When a free-standing 2D crystal of tin disulfide (SnS$_2$) in R$\bar{3}$m (number of layers: 3) is calculated with rVV10, the cleaving energy is 0.37 J/m2.
When a free-standing 2D crystal of CoTaTe$_5$ in Cmcm (number of layers: 2) is calculated with rVV10, the cleaving energy is 0.53 J/m2.